According to r2SCAN's bands fitted to HSE06's (with spin-orbit coupling), wolframite-type scandium orthotantalate (space group P2/c, no. 13) has an input bandgap (HSE06+SOC) of 5.80 eV.